gaseous WOCl4(NCMe)⁺, doublet, cation of: (acetonitrile)tetrachlorooxotungsten | ωB97X-D3(BJ) | smallest Cl–W–N bond angle: 80 ° | largest angle subtended at W by Cl and N: 83 ° | smallest Cl–W–O bond angle: 96 ° | largest angle subtended at W by Cl and O: 100 ° | N–W–O angle: 176 °